First-principles data

formula  system  functional  remark  log10 of the reverse-reaction rate per second with zero-point vibrational energy correction, 125 °C  log10 of the reverse-reaction rate per second with zero-point vibrational energy correction, 400 °C
threefold-coordinated Ga atom with one dangling bond and three As neighbours, near the interface between Al₂O₃ and In₀.₅Ga₀.₅As(110)  1.2 Å into the In0.5Ga0.5As from interface 1, the upper (110) face of In0.5Ga0.5As against Al2O3, total charge 0, reaction: Ga• + H2O → Ga-OH + H  RPBE + transition-state theory with a kT/h prefactor  one path at one site in one model; the released atom ends up bonded, not free; a carrier stays in the bands, so the reacting atoms have another charge; not checked against measurements  2.3  6.9
Si-centred dangling bond with three O neighbours near the interface between nitrided SiO₂ and Si₀.₇₅Ge₀.₂₅(110) strained to Si  6.1 Å into the amorphous SiO2 from interface 1, total charge 0, reaction: Si• + H2O → Si-OH + H  RPBE + transition-state theory with a kT/h prefactor  one path at one site in one model; the bonds that change differ from those named; only one step of a longer route, starting from an intermediate; the products have a lower arrangement; not checked against measurements  4.9  8.4
a regular Al-O bond near the interface of Al2O3 on Si(001)  1.8 Å into the amorphous Al2O3 from interface 1, the upper (001) face of Si against Al2O3, total charge 0, reaction: Al-O + H2O → Al-OH + H-O  r2SCAN + transition-state theory with a kT/h prefactor  one path at one site in one model; an end point may not be fully relaxed; more than one step, with one saddle converged; not checked against measurements  1.7  6.5
a regular Si-O bond near the interface of SiO2 on 4H-SiC(11-20)  0.2 Å into the 4H-SiC from interface 1, total charge 0, reaction: Si-O + H2O → Si-OH + H-O  HISS + transition-state theory with a kT/h prefactor  one path at one site in one model; may include a change elsewhere in the stack; the products have a lower arrangement; not checked against measurements  -4.7  2.7
missing nitrogen atom near the interface of Al₀.₂₅Ga₀.₇₅N coherently grown on GaN(0001)  1.0 Å into the Al0.25Ga0.75N from interface 1, the Ga face, (0001), of GaN against Al0.25Ga0.75N, total charge +1, reaction: the N vacancy + H2 → 2 H on its cations  r2SCAN + transition-state theory with a kT/h prefactor  one path at one site in one model; not checked against measurements  -11.3  -1.2
dangling orbital on indium coordinated by two P and one O in the vicinity of the interface that Al₂O₃ forms with the In-terminated (001) surface of InP  0.4 Å into the InP from interface 2, the lower cation-terminated (001) face of InP against Al2O3, total charge 0, reaction: In-H + H′2 → In-H′ + HH′  RPBE + transition-state theory with a kT/h prefactor  one path at one site in one model; the products have a lower arrangement; not checked against measurements  8.7  10.7
silicon dangling bond back-bonded to three silicon atoms near the interface of HfO₂ with Si(001)  0.7 Å into the Si from interface 2, the lower (001) face of Si against HfO2, total charge 0, reaction: Si• + H2O → Si-OH + H  HSE06 + transition-state theory with a kT/h prefactor  one path at one site in one model; the bonds that change differ from those named; the released atom ends up bonded, not free; only one step of a longer route, starting from an intermediate; not checked against measurements  -7.0  1.4